At the ωB97X-D3(BJ) level, the gas-phase ligand exchange TiH(CH3)Cl2 + SiH4 → TiH2(CH3)Cl + SiH3Cl shows a Ti-H distance (new bond in the first product) of 1.69 Å, a Ti-H Mayer bond order (new bond in the first product) of 0.97, a Hirshfeld charge on the Ti in the first product of 0.51 e, a Si-Cl distance (new bond in the second product) of 2.05 Å, a Si-Cl Mayer bond order (new bond in the second product) of 1.13 and a Hirshfeld charge on the Si in the second product of 0.34 e.